Simulation summary

## baddeleyite-type hafnium dioxide, interstitial Cu, charge 0, spin 1/2, about C1 symmetry, nucleus: Cu with 4 O at 1.95 to 2.37 Å and 4 Hf at 2.57 to 2.74 Å, part of the defect and with the most spin
r2SCAN on HSE06 geometries results
remark: transition-metal guests' couplings missed their lab check; this charge is never the stable one
isotropic ⁶³Cu hyperfine coupling a: 2088 MHz
axial ⁶³Cu hyperfine coupling b (A∥ = a + 2b): 40.7 MHz

## clean (100) surface of silicon with buckled dimers in a p(2×2) arrangement, recoil ejection of Si from the surface, kick along the outward normal to the Si atom, which has 4 Si-Si bonds to the surface and lies 1.46 Å below the highest atom, 1.18 nm² cell at 0 K
PBEsol on r2SCAN geometries results
remark: the same calculation in r2SCAN missed its lab check on differences between elements' cohesive energies
frozen-atom removal energy (to take neutral Si far away with every atom frozen): 8.19 eV

## an isolated pair of neutral Si and Y atoms, lowest electronic state found, classical scattering by the repulsive part of the potential, Y striking Si at rest, by laboratory energy
scalar-relativistic r2SCAN results
remark: not checked against measurements
nuclear stopping cross section (at 417 eV): 597 eV Å²
nuclear stopping cross section (at 1250 eV): 1030 eV Å²
nuclear stopping cross section (at 4166 eV): 1630 eV Å²
nuclear stopping cross section (at 12497 eV): 2300 eV Å²

## zinc-blende AlAs in F-43m, interstitial H, charge -1, C2v symmetry, local vibrational mode: the 3rd highest of 4, a bend or wag of H across its bonds to Al and Al
r2SCAN results
remark: the cell may be too small
isotope shift of the harmonic wavenumber (D in place of the defect's H): -228.6 cm-1
harmonic H/D wavenumber ratio (D in place of the defect's H): 1.399

## a-Si3N4 with 4.3 NH2/nm² and 4.3 NH/nm², reaction N-H* + Ru(cymene)(chd) → N-Ru(cymene)(chd·H)* (Ru(cymene)(chd) = (1,3-cyclohexadiene)(p-cymene)ruthenium), surface cell area 1.16 nm²
HSE06-D3(BJ)//r2SCAN+rVV10 results
remark: r2SCAN+rVV10 missed its lab check on barriers; a lower path may exist; crowded by its periodic images; its edge-sharing tetrahedra may be unusually reactive; one patch of a glass that a learned potential made; the slab has a lower form
activation barrier (from the adsorbed state): 1.80 eV
transition-state energy (relative to the separated reactants): 0.64 eV

## gas-phase dissociative ionization e⁻ + ZrF4(PMe3) → ZrF4 + PMe3⁺ + 2 e⁻
ωB97M-V//ωB97X-D3(BJ) results
remark: not checked against measurements
thermochemical threshold energy at 0 K: 8.62 eV

## beta-gallia, interstitial C, C1-symmetric defect at the 3-fold O site, q = 0
HSE06 at r2SCAN's lattice results
bond length C-O (at the defect): 1.247 Å

## bare AlN(10-10) surface, C atom (bonded to 2 H, C and S) of intact adsorbed EtSH, adsorbate coverage of 1.08 per nm²
PBEsol ΔSCF on r2SCAN+rVV10 geometries results
remark: its lab check passed, but had no case like this; at best metastable, as a reacted form is lower
core-level C 1s binding energy (from the vacuum level of the adsorbate-free surface, calibrated to one measured line): 290.93 eV

## amorphous InGaZnO4 (cooled at 3 K/ps), O atom (bonded to 2 In and 1 Ga; 2.43 Å from the defect) at an O vacancy (charge +2; the missing O was bonded to 2 In and 1 Zn; nearest metals In at 2.2 Å, Zn at 2.5 Å, Ga at 2.9 Å, In at 3.4 Å and Zn at 3.5 Å)
LAK on r2SCAN geometries results
remark: such values missed their lab check; a learned potential made the glass
quadrupole coupling C_Q of ¹⁷O: 4.07 MHz

## Hf2Si in I4/mcm, Hf vacancy
r2SCAN + dilute-defect thermodynamics results
remark: this method missed its lab check on diffusion in compounds
effective (Arrhenius) formation energy at 300 °C (stoichiometric crystal): 4.04 eV
effective (Arrhenius) formation energy at 300 °C (0.2 at.% excess Hf): 5.35 eV
effective (Arrhenius) formation energy at 300 °C (0.2 at.% excess Si): 3.14 eV

## rutile tin(IV) oxide, vacancy–vacancy complex (v_{O}–v_{Sn}), charge -2, atom: O with 2 Sn at 1.92 to 1.94 Å, 2.2 Å from the defect
r2SCAN ΔSCF results
remark: such values missed their lab check
core-level O 1s binding-energy shift (relative to the perfect crystal): -2.40 eV
initial-state part of the O 1s shift (relative to the perfect crystal): -2.46 eV
final-state (screening) part of the O 1s shift (relative to the perfect crystal): 0.06 eV

## initially bare Si0.5Ge0.5(100), with buckled dimers (p(2×2)), after adsorbing 16.3 F per nm², 1.23 nm² cell
r2SCAN+rVV10 results
remark: a rebuilt layer, which a real surface needn't reach; one random arrangement of the alloy; this method missed its lab check on level shifts
highest occupied level of the slab's upper half (relative to vacuum): -6.46 eV
lowest unoccupied level of the slab's upper half (relative to vacuum): -4.92 eV

## Ru_Cu in CuAl2(001) (θ phase, Al-terminated, site depth 3.5 Å)
rev-vdW-DF2 results
remark: this method missed its lab check on pure metals
substitution energy (Ru taken from solid Ru, Cu returned to solid Cu): -0.96 eV

## the fifth transition state in the aqueous cleavage of the Ge-O bond of GeF3-OSiH3 (a cluster model of SiGe's oxide) by HCl, 3 further explicit waters, etchant at 1 mol/L, its parts already together, associative path; at this point: Ge-O breaks
B3LYP-D4/C-PCM results
Ge-O distance (bond to the leaving group): 2.984 Å
magnitude of the imaginary frequency: 48 cm-1

## the reaction CH2CHCHCH* + O* → CH2CHCCH* + OH* on Ru(10-15)
optB88-vdW//rev-vdW-DF2 results
remark: not checked against measurements
reaction energy (each species adsorbed separately): -0.11 eV

## gallium monophosphide, As atom occupying a Ga lattice site, using elemental reference phases for the atomic chemical potentials
r2SCAN with HSE06 band edges results
remark: not checked against measurements
formation energy with Fermi level in mid gap: 2.89 eV
most stable charge with Fermi level in mid gap: 0.00 e